According to r2SCAN, O-vacancy defect near the interface of an amorphous HfO2 film on amorphous In3GaZn2O8 (at a depth of 0.5 Å in amorphous In3GaZn2O8 from interface 1) (remark: one site in one model; shallow levels aren't counted; a lower structure may be missing) has an equilibrium charge state for EF = E_VBM of a-In3GaZn2O8 of 2 e and a stable charge state with the Fermi level at the conduction band minimum of a-In3GaZn2O8 of 0.00 e.